Re on Mg's site in MgZn7Se8 [F-43m] (an ordered alloy) was studied in r2SCAN (remark: this charge state isn't settled), where its Bader charge of the Re atom (defect charge 0) equals 0.73 e.
Re$_{\mathrm{Be}}$ in wurtzite beryllium monoxide [No. 186] was studied in r2SCAN (remark: this charge state isn't settled), where its Bader charge of the Re atom (defect charge -2) equals -0.09 e.